Simulation summary

atomic N adsorbed on α-quartz SiO2(0001) with 9.7 F per nm², 0.70/nm² coverage by HSE06-D3//r2SCAN+rVV10 (remark: not checked against measurements; at best metastable, as a reacted form is lower in r2SCAN+rVV10) -> ΔE_ads (negative means binding) -0.06 eV, adsorption energy per half N₂ molecule consumed, free N₂ as reference 4.84 eV
SiH3CH3 adsorbed on Ni/Si-terminated NiSi(111) precovered with 1.9 (EtCp) per nm², 1.54 nm² cell by rev-vdW-DF2 (remark: this method missed its lab check on clean surfaces) -> binding energy to the surface (negative if bound) -0.33 eV
SiH₄ at Si-terminated MoSi₂(112) (tetragonal polymorph) precovered by 9.7 CO per nm², surface cell area 1.24 nm² by r2SCAN+rVV10//rev-vdW-DF2 (remark: the same calculation in rev-vdW-DF2 missed its lab check on clean surfaces; the surface itself rearranges; an adsorbed state may be short-lived; the layer has a lower arrangement that the search missed; may include a further rebuilding of the surface) -> binding energy to the surface (negative if bound) -0.35 eV, change in adsorption energy relative to the clean surface (positive = weaker binding) -0.13 eV
SiCl4 adsorbed on Ni-terminated δ-Ni2Si(100) (axes b < a < c) precovered with 7.6 O per nm², 1.05 nm² cell by rev-vdW-DF2 (remark: this method missed its lab check on clean surfaces; the surface itself rearranges; the layer rearranges into a lower form than its reference; may include a further rebuilding of the surface) -> binding energy to the surface (negative if bound) -0.71 eV, change in adsorption energy relative to the clean surface (positive = weaker binding) 0.24 eV